Q: What does r²SCAN give for the (O(P) + H(i)) complex in 3C-gallium monophosphide (charge +2, Cs symmetry, local vibrational mode: the highest of 4, mainly a stretch of O-H)?
A: The anharmonic fundamental wavenumber (along this mode alone) is 3379 cm-1, the anharmonic first-overtone wavenumber is 6541 cm-1, the anharmonic fundamental wavenumber (with D in place of H) is 2501 cm-1, the anharmonic H/D wavenumber ratio is 1.351 and the anharmonic change of the wavenumber (from the harmonic one) is -5.6 %.

Q: What does r²SCAN give for the (Al(Ti) + H(i)) complex in tetragonal strontium titanium oxide (I4/mcm) (charge 0, C1 but nearly Cs symmetry, local vibrational mode: the highest of 3, mainly a stretch of O-H) (remark: the perfect host has unstable modes in r2SCAN; the neighbours' giving way would lower it by roughly 3%)?
A: The anharmonic fundamental wavenumber (along this mode alone) is 3388 cm-1, the anharmonic first-overtone wavenumber is 6558 cm-1, the anharmonic fundamental wavenumber (with D in place of H) is 2507 cm-1, the anharmonic H/D wavenumber ratio is 1.351 and the anharmonic change of the wavenumber (from the harmonic one) is -5.7 %.